Computed values

When MoCl4* → MoCl3* + Cl* on Mo(110) already carrying 3.6 × 10¹⁴ C2H5/cm² (in-plane cell area 1.12 nm²) is calculated with optB88-vdW//rev-vdW-DF2 (remark: the same calculation in rev-vdW-DF2 missed its lab check on clean surfaces' barriers; it may split as it lands; further bonds break past the saddle), the activation barrier from the adsorbed reactant is 0.08 eV. When ScPtP (scandium platinum phosphide) (space group Pnma) (relaxed using the r2SCAN functional, b the shortest axis and c the longest) is calculated with LAK + Boltzmann transport with a constant mean free path (remark: the same calculation in r2SCAN missed its lab check; its Fermi surface is small, so slight doping could change this greatly), the apparent carrier density from the size of the mean Hall coefficient at 295 K is 0.324 ×10²² cm⁻³ and the Hall mobility at 295 K per nm of mean free path is 1.16 cm²/(V s). We ran RPBE on rescaled r²SCAN geometries on a freestanding [110]-oriented nanowire, 0.97 nm in diameter, of Ir (space group Fm-3m) (14-atom repeat unit) (remark: this method missed its lab check on elements' work functions) and found that its work function is 5.09 eV. We ran ωB97X-D3(BJ) on gaseous IrH(CO)3⁺ (doublet, cation of: tricarbonylhydridoiridium) and found that its Ir-H distance is 1.603 Å, its shortest Ir-C distance (center to ligand) is 1.980 Å, its longest Ir-C distance (center to ligand) is 2.066 Å, its smallest C-Ir-C angle is 96 degrees, its largest C-Ir-C angle is 167 degrees and its smallest C-Ir-H angle is 84 degrees. When an O atom (bonded to 1 Al at 1.90 Å, 2 Hf at 2.05 to 2.17 Å and 1 Ti at 2.33 Å; 1.6 Å into the monoclinic HfO2(001) from the electrode's outer plane) in a stack of monoclinic HfO2(001) sandwiched between Ti3AlC(001) electrodes is calculated with LAK ΔSCF on r²SCAN geometries (remark: atoms' shifts narrowly missed their lab check; one small model of the interface; the stack's own moments are left out; the shift's zero is unsure by a few tenths of an eV), the core-level O 1s binding-energy shift (relative to the mean line 3 to 5.5 Å from the metal in the monoclinic HfO2(001)) is -0.22 eV. We ran rev-vdW-DF2 on the decomposition of chemisorbed or physisorbed CHNH2 to surface-bound CNH2 and H on Si/Ti-terminated Ti5Si3(0001) (remark: this method missed its lab check; the program warned about an electronic state) and found that its activation barrier from the adsorbed reactant is 0.74 eV. We ran scalar-relativistic LDA on an isolated pair of neutral Pd and Sb atoms (lowest electronic state found, relative to the separate atoms) (remark: not checked against measurements) and found that its interaction energy (1.4 Å apart) is 41.84 eV, its interaction energy (1.5 Å apart) is 25.43 eV, its interaction energy (1.6 Å apart) is 14.62 eV, its interaction energy (1.8 Å apart) is 3.237 eV, its interaction energy (2 Å apart) is -1.242 eV and its interaction energy (2.2 Å apart) is -2.710 eV. We ran PBE0-D3(BJ)//ωB97X-D3(BJ) on the gas-phase dissociative electron attachment e⁻ + Hdmae → (CH3)2NCH2CH2⁻ + OH (parent molecule: 2-dimethylaminoethanol) (remark: not checked against measurements) and found that its thermochemical threshold energy at 0 K is 3.87 eV.